Computed values

amorphous multicomponent oxide with In, Ga and Zn cations in a mole ratio of 5:1:6, O atom (neighbours In at 2.06 Å (which has 5 O), In at 2.07 Å (6 O), In at 2.11 Å (6 O)), defect-free, quenched sample 6, 1 eV broadening, energy scale calibrated to ZnO's measured peak
functional: r2SCAN with a full core hole
remark: not checked against measurements; a learned potential made the glass
peak cross-section of the O K-edge absorption (1st of 3 peaks): 0.88 Mb
peak cross-section of the O K-edge absorption (2nd of 3 peaks): 0.73 Mb
peak cross-section of the O K-edge absorption (3rd of 3 peaks): 0.42 Mb

the transition state of the gas-phase abstraction Ti(CH3)2Cp2 + H → Ti(CH2)(CH3)Cp2 + H2, doublet path
functional: ωB97X-D3(BJ)
C-H distance (breaking bond): 1.32 Å
C-H Mayer bond order (breaking bond): 0.50
H-H distance (forming bond): 0.96 Å
H-H Mayer bond order (forming bond): 0.44